DFT results

SCAN predicts that NbNO (100) (No. 109) (5.9 Å thick film) (remark: doubtful: it includes the strain energy of another functional's geometry) has a surface energy of 0.94 J/m2.